compound & case & theory & remark & ⁷⁵As isotropic hfcc [MHz] & ⁷⁵As anisotropic hyperfine constant b (A∥ = a + 2b) [MHz] \\
\hline
cubic GaAs & As-B pair (As$_\text{Ga}$–B$_\text{Ga}$), charge +1, spin 1/2, about Cs symmetry, nucleus: As with 1 B at 2.14 Å and 3 Ga at 2.49 Å, 3.43 Å from the atom with the most spin & HSE & the isotropic part lacks core polarization; in a test radical the isotropic part was over 25% off the all-electron value & 90.1 & 5.79 \\